Computed values

- WO$_2$(OH)$_2$(H$_2$O)$_2$ + C$_3$H$_4$O$_4$ = WO$_2$(C$_3$H$_3$O$_4$)(OH)(H$_2$O) + 2 H$_2$O (aqueous), ligand, in any protonation state: malonate: r2SCAN-D4/SMD//B3LYP-D4 with 12 explicit outer waters (remark: not checked against measurements, and ωB97M-V/SMD's mean absolute error on binding constants is 1.8 log units) log10 of the equilibrium constant at 25 °C 0.1
- gas-phase reaction CH3CH(CH3)CH(CH3)CH3 → CH3CH(CH3)CHCH3 + CH3: r2SCAN-D4//PBE0-D3(BJ) (remark: not checked against measurements) reaction enthalpy at 298 K 322.5 kJ/mol
- Au self-diffusion along the Σ7 (321)[-111] symmetric tilt grain boundary in fcc Au: DFT (PBEsol) (remark: the same calculation in r2SCAN missed its lab check; may depend on the cell's width) activation energy in the easiest direction minus the bulk's -0.66 eV
- the gas-phase oxidative addition Ni(PF3)3 + NH3 → NiH(NH2)(PF3)3: ωB97M-V//ωB97X-D3(BJ) (remark: this method missed its lab check on activation energies) activation enthalpy at 298 K (from separated reactants, triplet path) 268.9 kJ/mol
- an isolated pair of neutral Tc and Hg atoms, lowest electronic state found, relative to the separate atoms: scalar-relativistic Hartree-Fock (remark: not checked against measurements) interaction energy (0.9 Å apart) 445.6 eV, interaction energy (1 Å apart) 277.3 eV, interaction energy (1.1 Å apart) 177.8 eV, interaction energy (1.2 Å apart) 117.3 eV, interaction energy (1.3 Å apart) 79.67 eV, interaction energy (1.4 Å apart) 55.56 eV
- gaseous SnMeBr3, name: tribromo(methyl)tin: r2SCAN-D4//ωB97X-D3(BJ) (remark: not checked against measurements) vertical ionization energy 9.89 eV, adiabatic ionization energy 9.65 eV, vertical electron affinity 0.72 eV, adiabatic electron affinity 2.10 eV, anion vertical detachment energy 3.06 eV
- pristine CoSi$_2$(111) terminated by a complete Si–Co–Si triple layer, surface Co atom (bonded to 7 Si, and to S of the adsorbate; 0.7 Å below the adsorbate-free surface's top heavy atom) beside reacted SOCl2 (split into OS (on Co and Si) and 2 × Cl (on Co and Si)), surface coverage 0.91 nm⁻²: r2SCAN on r2SCAN+rVV10 geometries (remark: other products may be lower) Bader charge of Co (ground state) -1.00 e, Bader charge of Co (with the core hole, counting its charge) -0.73 e
- dissociative attachment process e + SiFI → I + SiF⁻ in the gas phase: ωB97M-V//ωB97X-D3(BJ) (remark: not checked against measurements) thermochemical threshold energy at 0 K 2.33 eV
- removal of CO from gaseous CuCl(CO) to leave CuCl: r2SCAN-D4//ωB97X-D3(BJ) (remark: not checked against measurements) bond dissociation energy at 0 K 2.26 eV
- Ga-doped polar orthorhombic Hf$_{0.5}$Zr$_{0.5}$O$_2$ (Pca2₁) with Ga on 6.25% of cation sites and charge-compensating vacancies on 1.56% of O sites, (001) film, in-plane biaxial strain -2%, a single quasi-random Hf$_{15}$Zr$_{15}$Ga$_2$O$_{63}$ configuration: r2SCAN+rVV10 density 8.309 g/cm³, effective polar phonon frequency 308 cm-1
- bare Al(111), C atom (in CO; bonded to O, and to Al of the surface) of the adsorbed product of the step Mo(CO)6 → Mo(CO)5* + CO*, coverage 0.91 per nm²: RPBE ΔSCF on r2SCAN+rVV10 geometries (remark: its lab check passed, but had no case like this; the product may have lower forms) core-level C 1s binding energy (from the Fermi level, calibrated to one measured line) 285.63 eV
- amorphous indium-zinc oxide (1:5 In:Zn), O atom (bonded to 5 Zn; 3.61 Å from the defect) at interstitial H (charge -1; as a hydroxyl; nearest metals In at 2.3 Å, Zn at 2.4 Å, Zn at 2.5 Å, Zn at 2.5 Å and Zn at 2.6 Å): HSE06 on r2SCAN geometries (remark: such values missed their lab check; a learned potential made the glass; metals trap two of the electrons, and in HSE06 such forms are almost never as stable as charge +1; the sign means little, as η is near 1) quadrupole coupling C_Q of ¹⁷O -1.05 MHz
- gas-phase dissociative ionization e⁻ + Fe(CO)4(NCMe) → Fe(CO)4 + MeCN⁺ + 2 e⁻, NCMe: acetonitrile: r2SCAN-D4//ωB97X-D3(BJ) (remark: not checked against measurements; the double hybrid and the other functionals disagree; a ground state's spin is unsure) thermochemical threshold energy at 0 K 12.83 eV
- the gas-phase dissociation SnMe3Et → SnMe2Et + CH3: r2SCAN-D4//ωB97X-D3(BJ) (remark: not checked against measurements) bond dissociation energy at 0 K 2.68 eV
- gaseous Mo(CO)3(NH3)⁻, anion of: amminetricarbonylmolybdenum: ωB97M-V//ωB97X-D3(BJ) ground-state spin multiplicity 2
- LaIr$_3$Ge$_2$ (P6/mmm), r2SCAN-optimized geometry: LAK + Boltzmann transport with a constant mean free path (remark: the same calculation in r2SCAN missed its lab check; so anisotropic that a polycrystal's value can lie far from the mean) apparent carrier density from the size of the mean Hall coefficient at 295 K 2.62 ×10²² cm⁻³, Hall mobility at 295 K per nm of mean free path 1.44 cm²/(V s)
- host O atom near the interface of a-HfO$_2$ on a-InGaZn$_4$O$_7$, 2.7 Å into the amorphous InGaZn4O7 from interface 1, total charge +1, reaction: O-H → H on another O, sought towards the channel's middle: HSE06 hybrid DFT (remark: one path at one site in one model; not checked against measurements) forward barrier 0.40 eV, reverse barrier 0.31 eV, reaction energy (final less initial state) 0.08 eV
- Mg-Ta co-doped wurtzite AlN with 16.7% Mg and 8.33% Ta on the cation sites, (0001) film, in-plane biaxial strain +1%, a single quasi-random Al$_{36}$Mg$_8$Ta$_4$N$_{48}$ configuration: r2SCAN+rVV10 (remark: this method missed its lab check) optical permittivity perpendicular to c 4.59, optical permittivity along c 4.84
- [Pt(H$_2$O)$_4$]²⁺(aq) + C$_3$H$_4$N$_2$(aq) ⇌ [Pt(C$_3$H$_4$N$_2$)(H$_2$O)$_3$]²⁺(aq) + H$_2$O, ligand, in any protonation state: imidazole: ωB97M-V/SMD//B3LYP-D4 with no outer waters (remark: this method missed its lab check; the method's mean absolute error on like measurements is 8.1 log units) log10 of the binding constant at 25 °C 15.3, standard Gibbs energy of reaction at 25 °C -87.5 kJ/mol
- amorphous oxide with a metal composition of In:Ga:Zn = 5:1:6, Zn atom (with a share of the trapped electrons; neighbours O at 1.98, 1.98 and 1.99 Å; nearest metal In at 2.61 Å; 4.49 Å from the defect) at an O vacancy holding one H (charge -1; as H on metal; the missing O was bonded to 1 In, 1 Ga and 1 Zn; nearest metals Ga at 1.6 Å, In at 2.2 Å, Zn at 2.9 Å, In at 3.3 Å and In at 3.5 Å): r2SCAN meta-GGA (remark: not checked against measurements; a learned potential made the glass; it may ionize in a larger cell; metals trap two of the electrons, and in HSE06 such forms are almost never as stable as charge +1; without the cell's charged background, about 0.2 eV higher per unit of positive charge; with the core hole its sign may differ) initial-state Zn 1s binding-energy shift (relative to its element's mean in the defect-free film) 0.22 eV, initial-state Zn 1s binding-energy shift (relative to the same atom without the defect) 0.49 eV
- IGZO (P2/m), defect pair of a N dopant on an O site and a Li dopant on a Zn site, Ga and Zn ordered in rows, charge -1, spin 1/2, on the O site with 2 Ga and 2 Zn at a mean 2.03 Å, about Cs symmetry, nucleus: Ga with 4 O at 1.88 to 2.09 Å and 1 N at 1.90 Å, 1.9 Å from the atom with the most spin, mean of 2 alike: PBEsol on HSE06 geometries quadrupole coupling eQVzz/h of ⁶⁹Ga -21.1 MHz, net spin on the atom (in its Voronoi cell) -0.006 electrons
- amorphous oxide with a metal composition of In:Ga:Zn = 1:3:2, O atom (bonded to 2 Ga and 1 Zn; 2.21 Å from the defect) at interstitial H (charge -1; as a hydroxyl; nearest metals Ga at 2.4 Å, Zn at 2.6 Å, In at 3.0 Å, Ga at 3.1 Å and Zn at 3.3 Å): LAK on r2SCAN geometries (remark: such values missed their lab check; a learned potential made the glass; metals trap two of the electrons, and in HSE06 such forms are almost never as stable as charge +1; includes a lasting rearrangement of the glass) quadrupole coupling C_Q of ¹⁷O 4.97 MHz
- (0001) surface of β-Si$_3$N$_4$ bearing 6.0 NH$_2$ and 6.0 NH per square nanometer, band of the antisymmetric Si-N stretch of NH bonded to two Si (one mode per cell) at the reacting site after the step N-H* + Si(nPr)Cl3 → N-Si(nPr)Cl2* + HCl, supercell cross-section 1.5 nm²: DFT (PBEsol) (remark: not checked against measurements; the product may have lower forms) infrared intensity (per cell, field normal to the surface) 110 km/mol
- magnesia, Pt dopant on a Mg site, charge q = 0, 2S = 2, n$_{def}$ = 1×10²⁰ cm⁻³: PBEsol (partly with r2SCAN force constants) + T-matrix and Boltzmann transport (remark: the same calculation in r2SCAN missed its lab check; leaves out scattering by the defect's spin or reorientation) lattice thermal conductivity at 300 K (with only the defect's mass change) 41.9 W/(m K), lattice thermal conductivity at 300 K (with only the defect's force-constant change) 45.8 W/(m K)